DFT results

TiCu$_3$ (space group P4/mmm)
functional: BEEF-vdW
lowest Γ-point phonon frequency excluding acoustic modes (imaginary reported as negative): 127.8 cm^-1

Ta$_8$Pd (space group I4/mmm)
functional: EAM (force field)
lowest Γ-point phonon frequency excluding acoustic modes (imaginary reported as negative): 63.63 cm^-1

Ti$_3$S (space group R$\bar{3}$c)
functional: PBEsol
remark: without LO-TO splitting
highest-frequency Γ mode without LO–TO splitting: 512 cm^-1

ZnGa$_2$GeO$_6$ (space group P$\bar{3}$m1)
functional: r²SCAN+D3(BJ)
remark: doubtful
c-axis κ$_{lat}$ at 300 K: 1.861 W/(m K)

TiSnPtS6 (space group R3), at 2 GPa
functional: r²SCAN+D3(BJ)
remark: without LO-TO splitting
highest-frequency Γ mode without LO–TO splitting: 341 cm^-1

Mg$_3$YAu$_4$ (space group P4/mmm)
functional: PBEsol
remark: without LO-TO splitting
highest-frequency Γ mode without LO–TO splitting: 257 cm^-1

Li$_2$AgAsS$_4$ (space group I$\bar{4}$2m)
functional: PBEsol
remark: without LO-TO splitting
highest-frequency Γ mode without LO–TO splitting: 405 cm^-1

Pb$_2$Si$_2$CGe$_3$ (space group Cm)
functional: LDA
DOS within ~0.4 eV of E$_F$: 0.164 states/eV per atom

Mg$_4$Sc$_4$CoNi (space group Cmmm)
functional: HISS
DOS within ~0.4 eV of E$_F$: 0.329 states/eV per atom
spin polarization near the Fermi level: 11.74 %
highest spin moment of any atom: 1.840 μB
alloy formation enthalpy from the I4/mmm parent compounds Mg$_2$Sc$_2$Co and Mg$_2$Sc$_2$Ni: -21.75 meV per atom

Pt3ZnGa2 (space group P4/mmm)
functional: r2SCAN
crystallographic density D$_x$: 14.96 g/cm^3
mean nearest-neighbour (NN) spacing: 2.664 angstrom
lattice constant a: 3.222 angstrom
cell parameter along the c axis: 8.449 angstrom
mean bond length between the Pt site and its 8 nearest neighbours: 2.678 angstrom

Ca2SeH2 (space group I4/mmm)
functional: PBEsol
total (electronic + ionic) dielectric constant: 14.2

Ag$_2$Pd$_3$Zn (space group P4/mmm)
functional: optB86b-vdW
formation energy per atom: -0.24 eV atom⁻¹